First-principles data

HSE06-D3(BJ)//r2SCAN+rVV10 predicts that the ligand transfer F* + Hhfac → hfac* + HF, which hands hfac to a top Zr atom (originally bonded to 6 F) on (100) surface of β-ZrF4 (cell area 1.54 nm²) (remark: not checked against measurements) has an energy of the most stable bound state found, relative to the separated reactants of -1.20 eV and an energy change from the most tightly bound state found to the separated products of 0.69 eV. HSE06-D3(BJ)//r2SCAN+rVV10 gives the ligand transfer F* + SiCl(CH3)3 → Cl* + SiF(CH3)3, which hands Cl to a top Ga atom (originally bonded to 5 F) on GaF3(01-12) slab at its fivefold-coordinated site (cell area 2.01 nm²) (remark: not checked against measurements) an energy of the most stable bound state found, relative to the separated reactants of -2.07 eV. ωB97M-V//r2SCAN+rVV10 predicts that the ligand transfer F* + BBr3 → Br* + BFBr2, which hands Br to a top In atom (originally bonded to 6 F) on InF3(01-12) (1.17 nm² cell) (remark: not checked against measurements) has an energy of the most stable bound state found, relative to the separated reactants of -2.65 eV and an energy change from the most tightly bound state found to the separated products of 1.43 eV. rev-vdW-DF2//r2SCAN+rVV10 predicts that the ligand transfer F* + AlCl(CH3)2 → Cl* + AlF(CH3)2, which hands Cl to a top Mg atom (originally bonded to 5 F) on (110)-oriented MgF2 surface (cell area 1.58 nm²) (remark: not checked against measurements) has an energy of the most stable bound state found, relative to the separated reactants of -1.78 eV. ωB97M-V//r2SCAN+rVV10 gives the ligand transfer F* + SiCl(CH3)3 → Cl* + SiF(CH3)3, which hands Cl to a top Zn atom (originally bonded to 4 F and 1 O) on fluorinated wurtzite ZnO(10-10), with 11.9 F per nm² (1.34 nm² cell) (remark: not checked against measurements; the surface is metastable, as it has a lower form) an energy of the most stable bound state found, relative to the separated reactants of -1.77 eV and an energy change from the most tightly bound state found to the separated products of 0.86 eV. RPBE//r2SCAN+rVV10 predicts that the ligand transfer F* + SiHCl(CH3)2 → Cl* + SiHF(CH3)2, which hands Cl to a top Hf atom (originally bonded to 5 F and 1 O) on am-HfO2 with 6.7 F per nm² of surface (cell area 1.19 nm²) (remark: not checked against measurements; one patch of a glass that a learned potential made; the surface is metastable, as it has a lower form) has an energy of the most stable bound state found, relative to the separated reactants of -0.34 eV and an energy change from the most tightly bound state found to the separated products of 0.31 eV. r2SCAN+rVV10 gives the ligand transfer F* + Sn(acac)2 → acac* + SnF(acac), which hands acac to the added Al atom (originally bonded to 5 F) on α-AlF3(01-12) carrying one AlF3 adspecies (cell area 1.92 nm²) (remark: not checked against measurements) an energy of the most stable bound state found, relative to the separated reactants of -3.24 eV.